## In2AlAsSb2 (P3m1), +2% biaxial strain in the (0001) plane
r2SCAN results
remark: without LO-TO splitting
top zone-centre optical mode: 342 cm-1

## CaAsS3 (#148)
SCAN results
remark: doubtful: it includes the strain energy of another functional's geometry
heat of formation: -1.00 eV atom⁻¹

## InHgRbBr6 (#149)
TASK results
computed E_g^dir: 3.329 eV

## In2Mg2Ba (#139), in the BaMg2Au2 lattice
LDA results
electronic density of states near the Fermi level (within about 0.2 eV): 0.618 states/eV per atom